Simulation summary

Within WC, hexagonal titanium diboride (ε = -2.25% along [11$\bar{2}$0], all other strain components zero) is found to have a density of states N(E) averaged over approximately E$_{F}$ ± 0.2 eV of 0.133 states/eV per atom.

Ga$_{2}$NP in R3m ((0001) biaxial strain, ε = -1.5%) was studied in GGA-PBEsol (remark: without LO-TO splitting), where its ω$_{max}$(Γ) equals 622 cm⁻¹.

Within r²SCAN, LuAlCO in P6$_{3}$mc is found to have a heat of formation of -1.92 eV per atom.

Within r2SCAN50, SrTa$_{2}$S$_{5}$O in Cm (+2% uniaxial strain parallel to [001]) is found to have a calculated E$_{gap}$ of 4.45 eV.

TiMoSi$_{3}$C$_{5}$ in P3m1 ((0001) biaxial strain, ε = +2%) was studied in HSE, where its density of states N(E) averaged over approximately E$_{F}$ ± 0.2 eV equals 0.205 states/eV per atom.

Within PET-OMAD-S (machine-learned potential), Ta$_{5}$WN$_{6}$ in P$\bar{6}$ (remark: without LO-TO splitting) is found to have an ω$_{max}$(Γ) of 710 cm⁻¹.

Within LDA, Na$_{2}$Ca$_{2}$AsP in P$\bar{4}$m2 is found to have a calculated E$_{gap}$ of 1.59 eV.

Within GGA-PBEsol, BaPb$_{2}$O$_{3}$ in Immm is found to have a volume of 18.4 Å3/atom.

Within vdW-DF-C09, CuSiSO$_{2}$ in Pmc2$_{1}$ (at 2 gigapascals) is found to have a density of states N(E) averaged over approximately E$_{F}$ ± 0.2 eV of 0.440 states/eV per atom.

KSrBiI6 in P312 was studied in MACE-MPA-0 (machine-learned potential), where its arithmetic mean of the Voigt and Reuss shear moduli equals 2.65 GPa, its Young's modulus E in the Hill approximation equals 7.16 GPa, its elastic tensor component C$_{11}$ equals 14.43 GPa, its elastic tensor component C$_{12}$ equals 9.12 GPa, its elastic tensor component C$_{13}$ equals 5.24 GPa and its elastic tensor component C$_{33}$ equals 8.38 GPa.

TiPd2 in I4/mmm (+3% uniaxial strain along [100]) was studied in LDA (remark: doubtful), where its strain-induced change in total energy equals -6.961 meV atom⁻¹.

Mg$_{2}$HgZn$_{3}$Te$_{6}$ in P3m1 was studied in SevenNet-l3i5 (machine-learned potential), where its bulk elastic modulus equals 37 GPa.